formula & case & functional & remark & shortest nonbonded distance from adsorbate F to surface Ge [Å] & largest change in C-F bond length on adsorption [Å] \\
\hline
octafluorocyclobutane adsorbed on bare Ge(100), with buckled dimers (p(2×2)) & intact molecule, surface coverage 0.78 nm^-2 & r2SCAN+rVV10 & - & 3.28 & 0.013 \\
CF4 adsorption complex on Si0.5Ge0.5(100)-(2x1) at an hydrogen coverage of one atom per dimer atom & intact molecule, surface coverage 0.82 nm^-2 & r2SCAN+rVV10 & one random arrangement of the alloy & 3.48 & 0.004 \\